At the B2GP-PLYP-D3(BJ)//ωB97X-D3(BJ) level, the gas-phase dissociation As(tBu)Cl2 → AsCl2 + tBu (remark: not checked against measurements) shows a BDE(0 K) of 2.49 eV.

According to r2SCAN, a Zn atom (bonded to 4 O; 2.46 Å from the defect) at interstitial H (charge -1; as a hydroxyl; nearest metals Zn at 2.5 Å, Zn at 2.5 Å, Zn at 2.5 Å, Ga at 3.2 Å and Ga at 3.2 Å) in amorphous In-Ga-Zn oxide (In:Ga:Zn = 1:2:1) (remark: not checked against measurements; a learned potential made the glass; metals trap two of the electrons, and in HSE06 such forms are almost never as stable as charge +1; includes a lasting rearrangement of the glass; without the cell's charged background, about 0.2 eV higher per unit of positive charge; with the core hole its sign may differ) has an initial-state Zn 1s core-level shift (CLS) from the mean Zn binding energy in the defect-free film of -0.24 eV and a Zn 1s BE shift (initial state only, same atom, defective minus pristine) of -0.02 eV.